Simulation summary

[hybrid DFT (HSE06)] PdPt3In4 (Im-3m), -0.75% uniaxial strain along [110]: density of states within about 0.2 eV of the Fermi level = 0.287 states/eV per atom, energy relative to the unstrained cell = -0.539 meV/atom, uniaxial stress, positive in tension = 0.137 GPa
[PBEsol+SOC] Ni2MnGa (I4/mmm) (remark: doubtful: the average over energy may be far from the value at the Fermi level itself, and can even change the other way): density of states within about 0.2 eV of the Fermi level = 0.475 states/eV per atom
[AM05] YSn2 (Cmcm): density of states within about 0.2 eV of the Fermi level = 0.446 states/eV per atom
[r2SCAN-L] Cr4Fe (I4/m): density of states within about 0.2 eV of the Fermi level = 0.969 states/eV per atom, spin polarisation near the Fermi level = 31.06 %, largest spin moment on one atom = 1.888 μB